Simulation summary

HSE06 gives Gd6MgSi2S14 in P3 a calculated band gap of 2.94 eV.

HSE06 gives Ra3IrO6 in C2/m a calculated band gap of 1.94 eV.

HSE06 gives C15H18O5 in P21 a calculated band gap of 3.67 eV.

r2SCAN predicts that TiRhGa3 in Pm-3m has a calculated band gap of 0.00 eV.